Computed values

Hf3Y5N8 (R-3m) by r2SCAN → B0 209 GPa
Cs2TeO4 (Pnma) by r2SCAN+rVV10 → B0 25 GPa
Ni3Ca4C5 (C2/m) by r2SCAN → B0 87 GPa
EuGeBr (P-3m1) by r2SCAN+rVV10 → B0 27 GPa
ferroelectric lithium metaniobate by r2SCAN → B0 117 GPa; vs expt.: bulk modulus = 112 GPa
Hf8Cr8CdAg7S32 (Fmm2) by r2SCAN → B0 76 GPa
RbNaTiO3 (C2/c) by r2SCAN → B0 68 GPa
Fe15CrP64 (C2) by r2SCAN → B0 144 GPa
Y2Fe2B2C (C2/m) by r2SCAN → B0 133 GPa
silver aluminum ditelluride (I-42d) by r2SCAN → B0 47 GPa
Ta4Pd (P4/nmm) by r2SCAN → B0 207 GPa
Zn3CdO4 (Pmn2_1) by r2SCAN → B0 138 GPa